r²SCAN predicts that a neutral vacancy on the N sublattice (V_N) in orthorhombic LiHf2N3 [Immm] (at the N-rich extreme) has an E_form of 3.4 eV. r²SCAN predicts that a neutral vacancy on the C sublattice (V_C) in orthorhombic ZrNb2C2 [Immm] (at the C-rich extreme) has an E_form of 2.7 eV. r²SCAN gives a neutral vacancy on the O sublattice (V_O) in scheelite-type barium tungstate [I4_1/a] (at the O-rich extreme) an E_form of 5.5 eV. r²SCAN gives a neutral vacancy on the Ca sublattice (V_Ca) in orthorhombic Ca2Au9Zn2Sn [C222] (at the Ca-rich extreme) an E_form of 3.2 eV. r²SCAN predicts that a neutral vacancy on the Zn sublattice (V_Zn) in tetragonal BaLa2ZnO5 [I4/mcm] (at the Zn-rich extreme) has an E_form of 5.6 eV. r²SCAN gives a neutral O vacancy in TiTeO5 [P21/c] (O-rich) an E_form of 1.1 eV. r²SCAN gives a neutral vacancy on the Ni sublattice (V_Ni) in orthorhombic W2NiPt3 [Pmmm] (at the Ni-rich extreme) an E_form of 2.0 eV. r²SCAN gives a neutral Ga vacancy in ZnGaBr3 [P21/c] (Ga-rich) an E_form of 0.8 eV. GGA-PBEsol predicts that a neutral O vacancy in K2BiPaO6 [Fm-3m] (O-rich) has an E_form of 2.1 eV. r²SCAN predicts that a neutral vacancy on the O sublattice (V_O) in monoclinic Ag2BiO4 [P2/m] (at the O-rich extreme) has an E_form of 0.5 eV. HSE predicts that a neutral vacancy on the O sublattice (V_O) in monoclinic Mg4W3TeO16 [P2] (at the O-rich extreme) has an E_form of 2.2 eV. r²SCAN+rVV10 predicts that a neutral vacancy on the O sublattice (V_O) in monoclinic CsOH·3H2O [P2_1/c] (at the O-rich extreme) has an E_form of 3.5 eV. r²SCAN+rVV10 gives a neutral vacancy on the Ag sublattice (V_Ag) in monoclinic AgCd3InTeSe4 [Cm] (at the Ag-rich extreme) an E_form of 0.8 eV. r²SCAN predicts that a neutral vacancy on the Si sublattice (V_Si) in tetragonal Be2GeSiN4 [I-4] (at the Si-rich extreme) has an E_form of 10.0 eV. r²SCAN predicts that a neutral vacancy on the In sublattice (V_In) in rhombohedral Rb12Sc3In11O26 [R3] (at the In-rich extreme) has an E_form of 0.3 eV. r²SCAN+rVV10 gives a neutral vacancy on the Cu sublattice (V_Cu) in rhombohedral Hf5Pt2Cu3In3Sn2 [R3m] (at the Cu-rich extreme) an E_form of 2.0 eV.